Simulation summary

1. Pt9Sn2Sb (P4/mmm), neutral N interstitial, 24-atom cell, from the pure elements: DFT (PBEsol) E_form 3.74 eV
2. Ti6CN2O3 (P-1, No. 2), neutral carbon-on-nitrogen antisite defect, 36-atom cell, from the pure elements: hybrid DFT (HSE06) (remark: doubtful: it includes the strain energy of another functional's geometry) E_form 1.16 eV
3. Ti3MnPt12 (P4/mmm), neutral Ti vacancy (site 1 of 2), 32-atom cell, from the pure elements: SevenNet-0 (machine-learned potential) E_form 3.32 eV
4. In4GaAlN6 (R3), neutral In vacancy (site 2 of 2), 24-atom cell, from the pure elements: r²SCAN+D3(BJ) E_form 6.16 eV
5. FeAl (Imma), neutral Fe-on-Al antisite, 36-atom cell, Fe-rich: SOGGA11 (remark: doubtful: it includes the strain energy of another functional's geometry) E_form -0.23 eV
6. CaNi4AsP2 (P4/mmm, No. 123), neutral arsenic-on-phosphorus antisite defect, 32-atom cell, from the pure elements: MACE-MPA-0 (machine-learned potential) E_form 0.64 eV
7. CdHg4S2Se3 (Imm2, No. 44), neutral cadmium-on-mercury antisite defect (site 2 of 4), 30-atom cell, from the pure elements: BEEF-vdW (remark: doubtful: it includes the strain energy of another functional's geometry) E_form -1.28 eV
8. RbBe4As3 (rubidium beryllium arsenide) (P4/mmm, No. 123), neutral beryllium-on-arsenic antisite defect (8-fold site), 64-atom cell, from the pure elements: SevenNet-l3i5 (machine-learned potential) E_form 1.26 eV
9. Cd2Hg2Se3Te (P3m1, No. 156), neutral mercury vacancy (next to 4 Se), 32-atom cell, from the pure elements: DFT (r2SCAN) E_form 2.19 eV
10. Co2Ni2Si3Ge5 (Cm, No. 8), neutral germanium vacancy (next to 2 Co, 2 Ge, 2 Ni and 5 Si), 36-atom cell, from the pure elements: r²SCAN+rVV10 (remark: doubtful: it includes the strain energy of another functional's geometry) E_form 1.35 eV
11. BaAl4Se7 (Pc), neutral Se vacancy (site 4 of 7), 24-atom cell, from the pure elements: DFT (PBEsol) E_form 2.65 eV
12. Hf3FeCo2 (P-3m1), neutral Fe vacancy, 36-atom cell, from the pure elements: MACE-MPA-0 (machine-learned potential) E_form 1.14 eV
13. Ge5Si2C (Pm, No. 6), neutral fluorine interstitial defect, 32-atom cell, from the pure elements: PET-MAD-S 1.6 (machine-learned potential) E_form -2.07 eV
14. Ti5Pt4NiGe5 (Cm), neutral Ge vacancy (site 2 of 5), 45-atom cell, from the pure elements: DFT (r2SCAN) E_form 4.16 eV
15. Ba-Mg-In compound BaMg4In8 (C2/m, No. 12), neutral interstitial indium, 26-atom cell, from the pure elements: PET-OMAD-S (machine-learned potential) (remark: doubtful) E_form 1.34 eV
16. CaSn2S5 (calcium tin sulfide) (Pmmn, No. 59), neutral interstitial tin, 32-atom cell, from the pure elements: PBEsol+D3(BJ) (remark: doubtful: it includes the strain energy of another functional's geometry) E_form -1.10 eV
17. V3O7 (vanadium oxide) (Pmmn, No. 59), neutral oxygen vacancy (site 1 of 3), 40-atom cell, O-rich: vdW-DF (remark: doubtful: it includes the strain energy of another functional's geometry) E_form 2.78 eV
18. Pd4NiAlP (palladium nickel aluminum phosphide) (P4/mmm, No. 123), neutral nickel vacancy, 28-atom cell, from the pure elements: DFT (r2SCAN) E_form 0.76 eV
19. Y3Sc5N8 (yttrium scandium nitride) (Pm, No. 6), neutral scandium vacancy (site 1 of 5), 32-atom cell, from the pure elements: r²SCAN+D3(BJ)-ATM E_form 10.69 eV
20. W-Ir-Zn compound W4Ir5Zn (P4/mmm, No. 123), neutral carbon interstitial defect, 40-atom cell, from the pure elements: MACE-MPA-0 (machine-learned potential) E_form 0.64 eV
21. SnSi4C2Ge3 (Cm, No. 8), neutral interstitial carbon, 30-atom cell, from the pure elements: PET-OMat-S (machine-learned potential) E_form 1.08 eV
22. AuRhO2 (gold rhodium oxide) (P6_3/mmc, No. 194), neutral interstitial gold, 32-atom cell, from the pure elements: DFT (PBEsol) E_form 5.88 eV
23. BeP2 (beryllium phosphide) (P2_1/c, No. 14), neutral beryllium-on-phosphorus antisite defect (site 2 of 4), 24-atom cell, Be-rich: r²SCAN+D3(BJ)-ATM E_form 2.30 eV
24. Rh-Ga compound Rh7Ga (Fm-3m, No. 225), neutral boron interstitial defect, 32-atom cell, Ga-rich: SevenNet-0 (machine-learned potential) E_form -0.31 eV
25. Si7C4Ge3 (P1, No. 1), neutral silicon vacancy (site 6 of 7), 28-atom cell, from the pure elements: r²SCAN+SOC (remark: doubtful: it includes the strain energy of another functional's geometry) E_form 4.43 eV
26. CaMg6La (P-6m2), neutral Mg-on-La antisite, 48-atom cell, from the pure elements: r²SCAN+SOC (remark: doubtful: it includes the strain energy of another functional's geometry) E_form 0.47 eV
27. Hf4GaAlN2 (P-6m2), neutral Ga-on-Al antisite, 32-atom cell, from the pure elements: MACE-MPA-0 (machine-learned potential) E_form -0.14 eV
28. HfTaB4 (hafnium tantalum boride) (P6/mmm, No. 191), neutral tantalum vacancy, 54-atom cell, from the pure elements: DFT (r2SCAN) E_form 1.25 eV
29. VGa2O4 (Imma), neutral O vacancy (next to 2 Ga and 2 V), 28-atom cell, from the pure elements: DFT (r2SCAN) E_form 4.40 eV
30. ZrTi2N3 (P-3m1), neutral Zr vacancy, 48-atom cell, from the pure elements: PET-MAD-S 1.6 (machine-learned potential) E_form 2.53 eV
31. Ba2Al7Ge (P-4m2), neutral Ge vacancy, 40-atom cell, from the pure elements: PET-MAD-S 1.6 (machine-learned potential) E_form 1.15 eV
32. Ti2WTa2C5 (R3m), neutral C vacancy (next to 3 Ta and 3 W), 40-atom cell, from the pure elements: OFR2 (remark: doubtful: it includes the strain energy of another functional's geometry) E_form -0.20 eV